{"compound": "SnZrO3", "space_group": "R3m", "system": "temperature: 300", "method": "Boltzmann equation in r²SCAN", "r2SCAN BTE lattice thermal conductivity at 300 K, averaged over x, y and z [W/m·K]": 6.22, "300 K lattice thermal conductivity (LTC) in the lowest-κ direction from r2SCAN Boltzmann transport calculations [W/m·K]": 5.28, "lattice thermal conductivity anisotropy ratio κ_max/κ_min at 300 K (BTE, r2SCAN)": 1.27, "average relative linewidth ⟨Γ/ω⟩ at 300 K from the r2SCAN phonon Boltzmann equation [%]": 3.00, "coherence fraction κC/(κP + κC) at 300 K from r2SCAN BTE calculations [%]": 4.00}
{"compound": "Sc5Ge4", "space_group": "Cmce", "method": "phonons alone in r²SCAN, at 300 K", "electron λ_mfp (300 K, r2SCAN) [nm]": 5.9}
{"compound": "PbLa2Te4", "space_group": "C2/m", "method": "r²SCAN+rVV10", "enthalpy of formation [eV/atom]": -1.37}
{"compound": "alpha-Al2O3", "space_group": "R-3c", "method": "HSE06, on the structure from r²SCAN", "HSE06 electronic dielectric constant": 3.04, "expt.": "electronic permittivity = 3.071 (sapphire, single crystal, extrapolated from visible refractive index, refractive index dispersion)"}